Calculated properties

Mg2WMoO6 [P1, No. 1] | r2SCAN+U | average Bader volume of Mg: 4.7 Å³ | average Bader volume of W: 9.7 Å³ | average Bader volume of Mo: 12.4 Å³ | average Bader volume of O: 13.1 Å³
MoFeP [P-62m, No. 189] | r²SCAN | average Bader volume of Mo: 13.1 Å³ | average Bader volume of Fe: 9.8 Å³ | average Bader volume of P: 13.7 Å³
Ti3Ga4 [I4/mmm, No. 139] | r²SCAN | average Bader volume of Ti: 11.8 Å³ | average Bader volume of Ga: 19.1 Å³
BaSrPd2In4 [Amm2, No. 38] | r²SCAN | average Bader volume of Ba: 27.3 Å³ | average Bader volume of Sr: 20.8 Å³ | average Bader volume of Pd: 24.6 Å³ | average Bader volume of In: 27.7 Å³